Simulation summary

Ta2C (space group Pnnm), (100) surface, ending in half a plane of C over 2 Ta
functional: DFT-r2SCAN
work function: 5.14 eV

TaTe4 (100) surface (space group P4/ncc), 2 Te termination above Te
functional: r²SCAN+rVV10
Δz of surface Te (positive away from the slab center): -0.08 angstrom

Ba4Hf3TiO12 (100) surface (space group Amm2), TiO2 termination above BaO, from the bulk band edges
functional: DFT-HSE06
EA: 2.60 eV

Ga7AlAs8 (space group F-43m), Al vacancy diffusion, ion charge: 3, path: the easiest
functional: HSE06 on a learned potential's paths
Em (hops between the migrating species' own sites only): 5.05 eV

MnNb3Se6 (10-10) surface (space group P6322), half a plane of Nb2Se4 termination above MnNb2Se4
functional: DFT-r2SCAN
mean in-plane tensile surface stress: 0.2 N/m

KCuZrS3 (space group Cmcm), substitutional vanadium on the Zr site
functional: DFT-HSE06
ε(0/-1) − Ev: 0.17 eV
Ec − ε(0/-1): 1.32 eV
ε(-1/-2) − Ev: 1.12 eV
Ec − ε(-1/-2): 0.37 eV

NiSi64 (space group P-43m), (111) surface, ending in 16 Si over 16 Si, 16 Si, 16 Si and Ni, from the bulk band edges
functional: DFT-r2SCAN
valence band maximum below the vacuum level: 5.20 eV

Dy2O3 (space group Ia-3), Fe at an interstitial site (Fe_i)
functional: r²SCAN with HSE06 band edges
remark: further charges may be stable
0–0 transition energy for hole capture starting from charge state +1: 2.81 eV
relaxation energy for hole capture in charge state +1: 0.95 eV
average vibrational quantum for hole capture by a center of charge +1: 48 meV
Huang–Rhys factor S (lower bound, hole capture, q = +1): 19.7
classical hole capture barrier (q = +1): 0.90 eV
PL peak position for radiative hole capture by the +1 charge state: 1.86 eV

polar orthorhombic HfO2, diffusion of interstitial W, +6 charge state
functional: DFT-r2SCAN
[0 0 1] migration barrier: 2.56 eV
two-dimensional migration barrier ΔEm in the (0 1 0) plane (upper limit): 2.71 eV
Em (3D, upper bound): 3.10 eV

SrCaCrF7 (001) surface (space group Pnma), Ca termination above 2 F
functional: r²SCAN+U
surface formation energy: 0.79 J/m²

Ba8AgN2 (001) surface (space group C2/m), half a plane of Ag termination above 3 Ba
functional: r²SCAN+rVV10
work function: 2.52 eV

TlBiTe2 (space group R-3m), substitutional Sn on the Bi site (Sn_Bi)
functional: r²SCAN+rVV10 with HSE06 band edges
ε(0/-1) − Ev: 0.00 eV
Ec − ε(0/-1): 0.67 eV

alpha-Bi2O3 (10-1) surface (space group P21/c), Bi (out of BiO) termination above O (out of BiO) and Bi
functional: DFT-r2SCAN
calculated surface electronic gap: 2.56 eV

Ti3B4 (space group Immm), (101) surface, ending in half a plane of B over Ti
functional: DFT-r2SCAN
work function: 4.16 eV

K3LiP2O7 (space group C2221), (001) surface, ending in half a plane of K over O
functional: DFT-r2SCAN
surface formation energy: 0.40 J/m²

HgZn2S3 (space group Fdd2), (010) surface, ending in HgZnS2 over S, from the bulk band edges
functional: DFT-HSE06
valence band maximum below the vacuum level: 6.57 eV

BeCdSn2As4 (space group I-4), substitutional In on the Cd site (In_Cd)
functional: r²SCAN+rVV10 with HSE06 band edges
remark: further charges may be stable
ε(+1/0) − Ev: 0.83 eV
Ec − ε(+1/0): 0.01 eV

Nb3Se5Cl7 (100) surface (space group P21/m), 2 Cl termination above Se, Nb and Se2Cl
functional: r²SCAN+rVV10
calculated surface electronic gap: 1.25 eV

ZrTiAs (103) surface (space group I4/mmm), half a plane of Ti termination above As
functional: DFT-r2SCAN
work function: 3.95 eV

cebaite Ba3Ce2(CO3)5F2 (001) surface, F termination above Ba, from the bulk band edges
functional: DFT-HSE06
valence band maximum below the vacuum level: 4.66 eV

Mg2Cd3TeS4 (space group I-4m2), substitutional N on the S site (N_S), Wyck. 4f, x/a = 0, y/b = 0.5, z/c = 0.64
functional: DD-RSH-CAM
remark: further charges may be stable
ε(0/-1) − Ev: 0.49 eV
Ec − ε(0/-1): 1.82 eV

4H-SiC, Si-Ga pair (Si_C–Ga_Si)
functional: DFT-r2SCAN
remark: Ga_Si–Si_C can rearrange into a lower defect
ε(0/-1) − Ev: 1.08 eV

B-Ta2O5, Mg at an interstitial site (Mg_i)
functional: DD-RSH-CAM
remark: further charges may be stable
ε(+2/+1) − Ev: 4.99 eV
Ec − ε(+2/+1): 0.71 eV

monoclinic GaAlO3 (space group C2/m), neutral Al vacancy (V_Al), Al-rich regime
functional: DFT-r2SCAN
defect formation enthalpy ΔHf: 13.26 eV